First-principles data

r²SCAN gives TiCu4Zn (space group No. 47) an elastic modulus c44 of 85.5 GPa, an elastic modulus c55 of 28.7 GPa and an elastic modulus c66 of 94.4 GPa.